Calculated properties

[HSE06 on r2SCAN geometries] amorphous InGaZnO_x (In/Ga/Zn molar ratio 10/1/1), O atom (bonded to 3 In and 1 Ga at 1.99 to 2.46 Å), quenched structure 3, no defects (remark: such values missed their lab check; a learned potential made the glass): ¹⁷O quadrupole coupling constant (C_Q) = 1.28 MHz
[CCSD(T)//ωB97X-D3(BJ)] gaseous SbF3, name: antimony trifluoride (remark: not checked against measurements): IP_vert = 12.33 eV, adiabatic ionisation potential (AIP) = 11.94 eV, adiabatic electron affinity (EA_a) = 0.90 eV, vertical detachment energy of the anion = 2.82 eV
[r2SCAN+rVV10] pristine (0001) facet of α-Al2O3, etch step *OH + *OH → *O + H2O(g) (H2O forming from OH and a neighbouring OH; once the site has reacted with 2 HBr), 1.37 nm² slab model (remark: so low a frequency is only rough): ν_imag(TS) (lower bound) = 154 cm^-1
[ωB97X-D3(BJ)] gaseous PbF3⁺, singlet, cation of: lead trifluoride: central atom–ligand distance d(Pb–F) = 1.929 angstrom, bond angle ∠(F–Pb–F) = 120 degrees
[RPBE] Rh (metallic rhodium) in Fm-3m, cubic, substitutional S atom (remark: not checked against measurements): formation energy relative to the most stable S site = 0.00 eV
[r2SCAN + Landauer transport] Σ19 (532)[-111] symmetric tilt grain boundary in fcc Cu (remark: this method missed its lab check): AR = 0.162 fΩ m², 1 − T̄ (T̄ = mean electron transmission probability) = 15.5 %, conductance per area from the Landauer formula = 0.9581 ×10¹⁵ S/m²
[r2SCAN with half a core hole] amorphous InGaZnO4, O atom (neighbours Ga at 1.86 Å (which has 5 O), Zn at 1.93 Å (4 O), Zn at 1.98 Å (5 O)), defect-free, quenched sample 6, 1 eV broadening, energy scale calibrated to ZnO's measured peak (remark: such values missed their lab check; a learned potential made the glass): O K-edge onset energy (σ = 0.25 Mb) = 531.80 eV, normalized first moment of the O K-edge XAS spectrum over 528–548 eV = 538.84 eV, position of the 1st of 3 absorption peaks at the O K edge = 534.4 eV, O K-edge photoabsorption peak location (no. 2 of 3) = 540.1 eV, energy of the 3rd of 3 absorption maxima at the oxygen K edge = 545.4 eV
[r2SCAN] amorphous InGaZnO_x (In/Ga/Zn molar ratio 3/2/1), In atom (neighbours O at 2.13, 2.17, 2.23, 2.25, 2.27 and 2.29 Å; nearest metal Ga at 3.16 Å; 5.07 Å from the defect) at an O vacancy (charge +1; the missing O was bonded to 1 In, 2 Ga and 1 Zn; nearest metals In at 2.0 Å, Ga at 2.0 Å, Zn at 2.5 Å, Ga at 2.5 Å and Ga at 3.5 Å) (remark: a learned potential made the glass; this form is never the stable one in HSE06): s contribution to the local spin moment in the PAW sphere = 0.001 electrons, α minus β p-electron population in the atom's PAW sphere = 0.000 electrons, spin-up minus spin-down d occupation in the atom's PAW sphere = 0.001 electrons
[r2SCAN-D4/SMD//B3LYP-D4 with no outer waters] the aqueous conversion of [Al(HSO3)(OH)(H2O)4]⁺ (octahedral, singlet, ligand bound by 1 O, protonated at O) to [Al(SO3)(H2O)5]⁺ (octahedral, singlet, ligand bound by 1 O), balanced by liquid water; ligand, in any protonation state: sulfite (remark: not checked against measurements): ΔG° at 25 °C = -0.9 kJ/mol
[LAK on r2SCAN geometries] amorphous Ga-Zn oxide (Ga:Zn = 1:1), Ga atom (neighbours O at 1.83, 1.84 and 1.91 Å; H at 1.73 Å; nearest metal Zn at 2.76 Å; 1.73 Å from the defect) at an O vacancy holding one H (charge 0; as H on metal; the missing O was bonded to 2 Ga and 1 Zn; nearest metals Ga at 1.8 Å, Ga at 2.0 Å, Zn at 2.4 Å, Ga at 3.6 Å and Ga at 3.7 Å) (remark: not checked against measurements; a learned potential made the glass; the isotropic part lacks core polarization; this form is never the stable one in HSE06): ⁶⁹Ga isotropic hyperfine coupling constant = 69.0 MHz, smallest-magnitude principal value of the ⁶⁹Ga hyperfine tensor = 44.0 MHz, ⁶⁹Ga hyperfine tensor eigenvalue of second-largest magnitude = 46.0 MHz, principal ⁶⁹Ga hyperfine coupling constant of largest magnitude = 117 MHz
[r2SCAN+rVV10//rev-vdW-DF2] reaction Cu(P(CH3)3)(acac)* + H* → Cu(P(CH3)3)* + Hacac* on Al-terminated θ-CuAl2(001), Hacac: acetylacetone (enol), acac: acetylacetonate (remark: this method puts whole depositions too far uphill; a bond is so stretched that an adsorbate may be little more than its pieces): ΔE of reaction with adsorbates at infinite separation = 0.16 eV
[PBE0-D3(BJ)] gaseous SnMe4: dipole moment = 0.00 D, E_HOMO = -7.66 eV, computed E_LUMO − E_HOMO = 7.29 eV, ZPVE = 376.8 kJ/mol, standard-state entropy at 298 K = 402 J/(mol K), ω of the strongest IR band (harmonic) = 778 cm^-1
[RPBE//rev-vdW-DF2] TaSi2 (tantalum disilicide) in P6422, hexagonal, (10-11) surface, outer planes as cut: Si/TaSi/Ta/TaSi at depths of 0.0/0.5/1.1/1.7 Å (remark: not checked against measurements): surface formation energy (at mid-range chemical potentials) = 1.94 J m⁻²
[ωB97M-V//ωB97X-D3(BJ)] dissociation of gaseous NiPr2⁻ into CH3CHNCH(CH3)2 and CH3⁻, parent molecule: diisopropylaminyl radical (remark: not checked against measurements): D(0 K) = 1.47 eV
[rev-vdW-DF2] substitutional B at a top-layer Sc site of the Sc-terminated ScSi(010) surface, axes c < a < b, B relaxes off the site (remark: this method missed its lab check on pure metals; reference state: run without spin, though it may be magnetic): solute segregation energy (zero at the corresponding site 4.8 Å deep, negative where this site is more stable) = -0.65 eV
[HSE06-D3(BJ)//r2SCAN+rVV10] surface-chlorinated monoclinic HfO2(-111) (Cl coverage: 9.2 atoms/nm²), ligand transfer Cl* + Zn(C2H5)2 → C2H5* + ZnCl(C2H5), which hands C2H5 to a top Hf atom (originally bonded to 4 O and 3 Cl), A = 1.31 nm² per surface cell (remark: r2SCAN+rVV10 missed its lab check on barriers; a lower path may exist; includes the strain of a crowded layer; the products lie above the transition state; the saddle covers only part of the step): Ea from the adsorbed state = 1.07 eV, transition state energy with respect to the separated reactants = 0.40 eV
[HISS] hexagonal La2O3 in P-3m1, vacancy of La, net spin 1 μB at charge -2 and 0 μB at charge -3 (remark: one charge is never the lowest (negative U); the host also self-traps holes; from an extrapolated curve; such barriers missed their lab check, and real ones can be far lower): classical hole capture barrier at charge -3 from the configuration coordinate diagram = 0.01 eV, Marcus barrier for hole capture in charge state -3 = 0.00 eV
[DD-PBE0] V_O defect in amorphous Ga2O3, simulation cell of 180 atoms, sample ID 1 (remark: a learned potential made the glass; not checked against measurements; the highest saddle's energy is only estimated): percolation threshold energy for long-range hopping above the most stable site, charge state +2 = 2.01 eV
[scalar-relativistic LDA] an isolated pair of neutral Se and Hf atoms, lowest electronic state found, relative to the separate atoms (remark: not checked against measurements): interaction energy at a separation of 0.35 Å = 8411.8 eV, interaction energy at a separation of 0.4 Å = 5702.2 eV, interaction energy at a separation of 0.45 Å = 4004.5 eV, interaction energy at a separation of 0.5 Å = 2880.0 eV, interaction energy at a separation of 0.6 Å = 1518.8 eV, interaction energy at a separation of 0.7 Å = 835.2 eV
[rev-vdW-DF2] substitutional Ge at a site 3.0 Å below the Mo(100) surface (remark: this method missed its lab check on pure metals): energy to replace one molybdenum atom with germanium using the elemental solids as reservoirs = -0.05 eV, solute segregation energy (zero at the corresponding site 4.6 Å deep, negative where this site is more stable) = -0.48 eV
[PBEsol on HSE06 geometries] rutile germanium oxide in P42/mnm, tetragonal, vacancy on the Ge sublattice, charge -2, spin 1, about Ci symmetry, nucleus: Ge with 6 O at 1.74 to 1.96 Å, 1.9 Å from the atom with the most spin, mean of 2 alike (remark: the isotropic part lacks core polarization): ⁷³Ge isotropic HF parameter a = 6.04 MHz, ⁷³Ge dipolar hyperfine constant T (A∥ = a_iso + 2T) = 0.11 MHz
[RPBE on rescaled rev-vdW-DF2 geometries] In substituting for one Nb atom at a depth of 1.2 Å in Si-terminated NbSi2(10-12), optimized geometry has In off its nominal site (remark: the same calculation in rev-vdW-DF2 missed its lab check on pure metals): substitution energy E_sub with InH3 gas minus 3/2 H2 as the In reservoir and solid Nb as the Nb reservoir = -0.17 eV, solute segregation energy (zero at the corresponding site 4.1 Å deep, negative where this site is more stable) = -2.71 eV
[ωB97M-V/SMD//B3LYP-D4] first transition state in the aqueous oxidation of the Si-Si bond of SiH(OH)-SiH2 in the ring SiH(OH)(SiH2)4 (a cluster model of amorphous silicon) by H2O2, 3 further explicit waters, etchant at 1 mol/L, multistep oxidation; at this point: Si-O forms and 3 H transfers: Wiberg bond index of the Si–Si bond to the leaving group = 0.92, IAO-derived charge of the silicon center = 0.79 e, q_IAO(leaving Si) = 0.15 e, Wiberg bond index (WBI) for the incipient Si–O bond = 0.41
[scalar-relativistic r2SCAN] pair of neutral K and Ta atoms in vacuum, lowest-energy spin-unrestricted solution found: difference between the numbers of majority- and minority-spin electrons at 2.2 Å = 4, difference between the numbers of majority- and minority-spin electrons at 2.4 Å = 4, difference between the numbers of majority- and minority-spin electrons at 2.6 Å = 4, difference between the numbers of majority- and minority-spin electrons at 2.8 Å = 4
[r2SCAN+rVV10] α-cristobalite SiO2(101) surface with a single-silanol density of 4.9 nm⁻², reaction O-H* + Hf(OMe)4 → O-Hf(OMe)3* + MeOH (first ligand exchange), lateral cell area of 1.63 nm²: TS distance between the H and O atoms that become bonded = 1.37 angstrom, TS distance between the Hf and O atoms that become bonded = 2.35 angstrom, TS bond length of the O–H bond that is cleaved = 1.09 angstrom, TS bond length of the Hf–O bond that is cleaved = 2.20 angstrom, lower bound on the imaginary vibrational wavenumber of the transition state = 74 cm^-1
[r2SCAN] beta-trisilicon tetranitride, Mg–Hf defect pair (Mg_{Si}–Hf_{Si}), charge -2, C1 but nearly Cs symmetry, atom: the defect's Mg, with 4 N as neighbours: largest wavenumber from the one-atom partial Hessian (rest of the lattice frozen) = 528 cm^-1, ν̃_E (intermediate-stiffness axis, all other atoms fixed) = 473 cm^-1, Einstein wavenumber along the softest principal axis (all other atoms fixed) = 391 cm^-1
[RPBE//r2SCAN+rVV10] TiN(111), with a full layer of O in the places of the next N, after adsorbing 6.5 Cl per nm², removal of one surface atom as TiCl4(g), A = 0.93 nm² per surface cell (remark: not checked against measurements; a rebuilt layer, which a real surface needn't reach; an upper bound): energy required for removal at the least strongly held site found, any ligands being taken from the surface = -0.42 eV
[r2SCAN with semicore states] amorphous In-Ga-Zn oxide (In:Ga:Zn = 2:2:1), Zn atom (bonded to 4 O at 1.92 to 2.06 Å), defect-free, quenched sample 2 (remark: such values missed their lab check; a learned potential made the glass; the sign means little, as η is near 1): ⁶⁷Zn quadrupole coupling constant (C_Q) = 27.1 MHz
[transition-state theory on rev-vdW-DF2//r2SCAN+rVV10] clean W(110), benzotriazole adsorbed, slab cell with a surface area of 1.13 nm² (remark: this method missed its lab check on desorption): Arrhenius activation energy for molecular desorption (250 °C) = 3.79 eV, common logarithm of k_des in s⁻¹ for the molecularly adsorbed species leaving intact at 150 °C = -25.4, common logarithm of k_des in s⁻¹ for the molecularly adsorbed species leaving intact at 250 °C = -16.8, common logarithm of k_des in s⁻¹ for the molecularly adsorbed species leaving intact at 350 °C = -10.9, common logarithm of k_des in s⁻¹ for the molecularly adsorbed species leaving intact at 450 °C = -6.7
[ωB97X-D3(BJ)] gaseous SbHMe⁻, singlet, anion of: hydrido(methyl)antimony: ZPVE = 1.121 eV, minimum harmonic frequency ω_min = 162 cm^-1, highest normal-mode frequency (harmonic) = 3125 cm^-1
[ωB97M(2)//PBE0-D3(BJ)] gas-phase reaction Mg(vinyl)2 → MgH(vinyl) + C2H2 (remark: not checked against measurements): reaction enthalpy change, ΔH_rxn (298 K) = 156.6 kJ/mol
[ωB97X-D3(BJ)] gaseous SiF3⁺, singlet, cation of: silicon trifluoride: ZPVE = 0.262 eV